Computed values

Crystal, Space group, System, Method, Remark, Result
HfFe5, "F-43m, #216", -, r²SCAN, -, mean density of states in a window of roughly ±0.2 eV centred on E_F 0.366 states/eV per atom; spin polarisation near the Fermi level -26.74 %; G_Hill 94.04 GPa; Young's modulus E in the Hill approximation 237.5 GPa; C11 275.8 GPa; C12 112.2 GPa
Y3Ga7, "Cmmm, #65", -, PBEsol, -, mean density of states in a window of roughly ±0.2 eV centred on E_F 0.446 states/eV per atom
Hf2Ge, "I4/mcm, #140", biaxially strained by -0.8% in the (110) plane, WC, -, mean density of states in a window of roughly ±0.2 eV centred on E_F 0.415 states/eV per atom
MgCo2In, P4/mmm, -, mBEEF, -, mean density of states in a window of roughly ±0.2 eV centred on E_F 0.464 states/eV per atom; mean carrier speed at the Fermi energy 4.724 10⁵ m/s
Ni4Pt4Cu, "I4/mmm, #139", biaxially strained by -1.5% in the (110) plane, PBEsol, -, mean density of states in a window of roughly ±0.2 eV centred on E_F 1.613 states/eV per atom; spin polarisation near the Fermi level -51.43 %; largest on-site spin moment 0.626 μB; ΔE vs. the undeformed cell 4.587 meV atom⁻¹; average of the two in-plane principal stresses (tension taken as positive) -3.998 GPa
CaLaSe2, P4/mmm, -1.5% biaxial strain in the (001) plane, PBEsol, -, mean density of states in a window of roughly ±0.2 eV centred on E_F 0.328 states/eV per atom; mean carrier speed at the Fermi energy 7.284 10⁵ m/s; ΔE vs. the undeformed cell 7.306 meV atom⁻¹; average of the two in-plane principal stresses (tension taken as positive) -2.905 GPa
B2 LuZn, Pm-3m, -2.4% biaxial strain in the (001) plane, r2SCAN+D3(BJ), -, mean density of states in a window of roughly ±0.2 eV centred on E_F 0.631 states/eV per atom; mean carrier speed at the Fermi energy 5.113 10⁵ m/s
AlGaTe2, P4/nmm, "-1.5% biaxial strain in the (001) plane, other dimensions held", AM05, "doubtful: the k-mesh, or the interpolation on it, may be too coarse", mean density of states in a window of roughly ±0.2 eV centred on E_F 0.423 states/eV per atom